Mo₃Se₆TaTe₂ (space group P1, No. 1), I dopant on a Te site (I_Te) (next to 1 Mo and 2 Ta), 1 in 4
functional: HSE06+D3(BJ)
mean density of states in a window of roughly ±0.4 eV centred on E_F: 0.167 states/eV per atom

ordered In₀.₅Ga₀.₅P₀.₂₅Sb₀.₇₅ (space group Amm2, No. 38), neutral Sb-on-P antisite defect (Sb_P), 32-atom cell, from the pure elements
functional: HSE06
remark: doubtful: it includes the strain energy of another functional's geometry
formation enthalpy: -0.09 eV